formula & symmetry & functional & ΔEf [eV atom⁻¹] \\
\hline
CaCd2P2 & P-3m1 & GGA-PBE & -0.60 \\
NaUVO6 & P3, no. 143 & r²SCAN & -2.73 \\